DFT results

We ran r²SCAN on LaAgZnAl in No. 216 and found that its electrons per atom (filled shells, La 5d) is 2.8, its band centre from the Fermi level (filled shells, La 5d) is -2.60 eV, its electrons per atom (filled shells, La 4f) is 0.2, its band centre from the Fermi level (filled shells, La 4f) is -2.05 eV, its electrons per atom (filled shells, Ag 4d) is 9.7 and its band centre from the Fermi level (filled shells, Ag 4d) is -5.42 eV.

We ran r²SCAN+U on MgV6O15 in No. 8 and found that its electrons per atom (filled shells, V 3d) is 2.9, its band centre from the Fermi level (filled shells, V 3d) is -5.03 eV, its electrons per atom (filled shells, O 2p) is 4.8 and its band centre from the Fermi level (filled shells, O 2p) is -4.48 eV.

When Pt2AgIn4 in No. 166 is calculated with r²SCAN, the electrons per atom (filled shells, Pt 5d) is 9.1, the band centre from the Fermi level (filled shells, Pt 5d) is -3.38 eV, the electrons per atom (filled shells, Ag 4d) is 9.8, the band centre from the Fermi level (filled shells, Ag 4d) is -4.86 eV, the electrons per atom (filled shells, In 5s) is 1.2 and the band centre from the Fermi level (filled shells, In 5s) is -5.49 eV.

When LiCuU2O2Se2 in No. 115 is calculated with r²SCAN, the electrons per atom (filled shells, O 2p) is 4.6, the band centre from the valence band top (filled shells, O 2p) is -5.77 eV, the electrons per atom (filled shells, Se 4p) is 4.8 and the band centre from the valence band top (filled shells, Se 4p) is -4.68 eV.

We ran r²SCAN on Ba2Au4ZnIn3 in No. 115 and found that its electrons per atom (filled shells, In 5s) is 1.5, its band centre from the Fermi level (filled shells, In 5s) is -5.48 eV, its electrons per atom (filled shells, In 5p) is 2.6 and its band centre from the Fermi level (filled shells, In 5p) is -2.63 eV.

We ran r²SCAN on SrLaRh2N2 in No. 115 and found that its electrons per atom (filled shells, La 5d) is 1.7, its band centre from the Fermi level (filled shells, La 5d) is -2.77 eV, its electrons per atom (filled shells, La 4f) is 0.2, its band centre from the Fermi level (filled shells, La 4f) is -2.12 eV, its electrons per atom (filled shells, Rh 4d) is 8.0 and its band centre from the Fermi level (filled shells, Rh 4d) is -2.50 eV.

We ran r²SCAN on BaPtGe in No. 62 and found that its electrons per atom (filled shells, Ba 5p) is 6.0, its band centre from the Fermi level (filled shells, Ba 5p) is -13.82 eV, its electrons per atom (filled shells, Pt 5d) is 9.1, its band centre from the Fermi level (filled shells, Pt 5d) is -3.38 eV, its electrons per atom (filled shells, Ge 4s) is 1.7 and its band centre from the Fermi level (filled shells, Ge 4s) is -8.35 eV.

When InSb2Se in Cm is calculated with r²SCAN+rVV10, the electrons per atom (filled shells, In 5s) is 1.4, the band centre from the Fermi level (filled shells, In 5s) is -4.85 eV, the electrons per atom (filled shells, In 5p) is 1.6, the electrons per atom (filled shells, Sb 5s) is 1.7, the band centre from the Fermi level (filled shells, Sb 5s) is -9.27 eV and the electrons per atom (filled shells, Sb 5p) is 3.1.

We ran r²SCAN on ScRuRhGe in No. 216 and found that its electrons per atom (filled shells, Sc 3d) is 1.9, its band centre from the Fermi level (filled shells, Sc 3d) is -3.11 eV, its electrons per atom (filled shells, Ru 4d) is 7.6, its band centre from the Fermi level (filled shells, Ru 4d) is -2.68 eV, its electrons per atom (filled shells, Rh 4d) is 8.4 and its band centre from the Fermi level (filled shells, Rh 4d) is -3.45 eV.

We ran r²SCAN on Ba2SnSbO6 in Fm-3m and found that its electrons per atom (filled shells, Ba 5p) is 5.9, its band centre from the Fermi level (filled shells, Ba 5p) is -13.75 eV, its electrons per atom (filled shells, Sn 5s) is 0.8, its band centre from the Fermi level (filled shells, Sn 5s) is -7.97 eV, its electrons per atom (filled shells, Sn 5p) is 0.9 and its band centre from the Fermi level (filled shells, Sn 5p) is -6.88 eV.

We ran r²SCAN on Fe3GeC in No. 15 and found that its electrons per atom (filled shells, Fe 3d) is 6.7, its band centre from the Fermi level (filled shells, Fe 3d) is -2.99 eV, its electrons per atom (filled shells, Ge 4s) is 1.5, its band centre from the Fermi level (filled shells, Ge 4s) is -9.99 eV, its electrons per atom (filled shells, Ge 4p) is 3.1 and its band centre from the Fermi level (filled shells, Ge 4p) is -4.42 eV.

We ran r²SCAN on La5PdIn2 in No. 55 and found that its electrons per atom (filled shells, In 5s) is 1.2, its band centre from the Fermi level (filled shells, In 5s) is -5.23 eV, its electrons per atom (filled shells, In 5p) is 2.2 and its band centre from the Fermi level (filled shells, In 5p) is -1.14 eV.